Computed values

| Crystal | System | Functional | Remark | Log10 of the uptake rate on W(110) over that on SiO2 (150 °C) | Log10 of the uptake rate on W(110) over that on SiO2 (250 °C) | Log10 of the uptake rate on W(110) over that on SiO2 (350 °C) |
|---|---|---|---|---|---|---|
| pristine W(110) compared to a-SiO2 with a surface OH density of 4.1 per nm² | initial uptake of HfCl4 after the inhibitor pentanenitrile (100 Pa; a layer with a one-molecule gap in each cell wherever it stays), precursor at 10 Pa | transition-state theory on r2SCAN+rVV10 (no better than guessing on published processes) | this method missed its lab check on sticking probabilities; first steps on ideal surfaces, not a film's selectivity; one patch of a glass that a learned potential made; the slab has a lower form; this approach missed its lab check on selectivity; uptake on W(110) may be too high | 0.0 | 0.0 | 0.0 |